{"formula": "a-In–Ga–Zn–O with cation ratio In:Ga:Zn = 2:1:2", "case": "O atom (neighbours Ga at 1.82 Å (which has 4 O), Ga at 1.92 Å (5 O), Zn at 1.92 Å (4 O)), defect-free, quenched sample 1", "xc": "r2SCAN ΔSCF", "remark": "not checked against measurements; a learned potential made the glass", "core-level O 1s binding-energy shift (relative to its element's mean in the defect-free film) [eV]": 0.48}